## Pd (Fm-3m, cubic)
DFT-PBE results
bulk elastic modulus: 169 GPa
experiment: bulk modulus 195 GPa (corrected for zero-point effects)

## NaCdP (P63mc)
PET-MAD-S 1.6 (machine-learned potential) results
bulk elastic modulus: 32 GPa

## Hg<sub>4</sub>SSe<sub>3</sub> (Pm, monoclinic)
DFT-PBEsol results
bulk elastic modulus: 53 GPa

## NbSiC<sub>2</sub> (P3m1, trigonal)
MACE-MPA-0 (machine-learned potential) results
bulk elastic modulus: 136 GPa